Formula & Symmetry & Case & Method & Mean atomic volume [Å3/atom] \\
\hline
strontium yttrium oxide Sr$_{2}$Y$_{2}$O$_{5}$ & P4/mmm & - & HSE06 & 16.8 \\
Y2BiO2 & I4/mmm & at 2.5 GPa & r2SCAN & 19.6 \\